DFT results

Hf2Nb2CrC5 (R3m, #160); SevenNet-l3i5 (machine-learned potential) (remark: without LO-TO splitting); top zone-centre optical mode 683 cm^-1